compound & symmetry & case & functional & remark & result \\
\hline
MoCo2 (001) & Cmcm & 8.2 Å film & SevenNet-l3i5 (machine-learned potential) & - & surface energy per unit area 2.7 J m⁻² \\
SrSnF6 & Fm-3m & - & r2SCAN meta-GGA & doubtful & harmonic mean of the directional hole effective masses 6.085 m_e \\
ZnBi2MnO6 & R3 & neutral zinc antisite on the bismuth site (site 1 of 2), 30-atom cell & PBEsol+DMFT & - & long-time d-shell moment in the paramagnet (maximum over sites) 2.937 μB; largest instantaneous d-shell magnetic moment 3.139 μB \\
ZrTaSi & P4/nmm & - & HISS & - & calculated bandgap energy 0.0 eV \\
CaGaAlS4 & C2/c & tin at the gallium position, 1 in 6 & r2SCAN+rVV10 & doubtful: it includes the strain energy of another functional's geometry & ΔE_sub 1.7 eV \\
Ti2TaSiGe5 & C2 & - & OFR2 & - & calculated bandgap energy 0.0 eV \\
ZrSnS3Se & Pmn21 & - & rVV10 & without LO-TO splitting & highest-frequency Γ mode without LO–TO splitting 319 cm⁻¹ \\
Cs2AgFeCl6 & Fm-3m & - & MACE-MPA-0 (machine-learned potential) & not the ground state & aggregate compressional wave velocity V_P 3.069 km/s; polycrystalline transverse sound velocity 1.555 km/s; Debye characteristic temperature from elastic data 171.8 K \\
HfNi4Au & F-43m & neutral vacancy on the nickel sublattice, 24-atom cell & DFT (PBEsol) & - & DOS within ~0.4 eV of E_F 0.846 states/eV per atom \\
Ag2MoTe4 & P-42m & - & r2SCAN+rVV10 & - & mean atomic volume 32 A^3/atom \\
CdSnGeO5 & C2/c & - & r2SCAN meta-GGA & - & unit-cell edge length a 6.801 angstrom; unit-cell edge length b 8.939 angstrom; lattice constant c 7.339 angstrom \\
Ca3Ir4Sn4 & I-42m & Cd substituting for Sn, 1 in 12 & rev-vdW-DF2 & - & DOS within ~0.4 eV of E_F 0.477 states/eV per atom \\
Ti2Pd2Au2InAl & P-4m2 & neutral indium antisite on the palladium site, 32-atom cell, from the pure elements & HSE06 hybrid DFT & doubtful: it includes the strain energy of another functional's geometry & formation enthalpy 2.0 eV \\
Pd2In3 & P-3m1 & Cu substituting for In (11-fold site), 1 in 18 & MACE-MPA-0 (machine-learned potential) & - & ΔE_sub 0.8 eV \\
Pd2CuSn & P4/mmm & neutral copper antisite on the tin site, 32-atom cell, from the pure elements & r2SCAN meta-GGA & - & formation enthalpy 0.5 eV \\
Rb2KRhCl6 & P-3m1 & sulfur at the chlorine position, 1 in 18 & HSE06 hybrid DFT & - & ΔE_sub 2.3 eV \\